Simulation summary

Calculations on an O atom (bonded to 1 In and 2 Ga at 1.82 to 2.09 Å) in amorphous InGaZnO$_4$ quenched at 3 K/ps (quenched, defect-free, sample ID 4) with LAK on r2SCAN geometries (remark: such values missed their lab check; a learned potential made the glass) yield a ¹⁷O QCC (C_Q) of 5.40 MHz.